{"formula": "N₂H₄ on clean GaN(101̄0)", "case": "coverage 1.01 per nm², intact", "xc": "r²SCAN+rVV10", "shortest N_ads–Ga_surf bond distance [Å]": 2.18, "H-bond distance (shortest), adsorbate N-H donor, H···N acceptor [Å]": 1.91, "largest adsorption-induced change in N-H bond length [Å]": 0.042, "largest change in N-N bond length on adsorption [Å]": 0.039}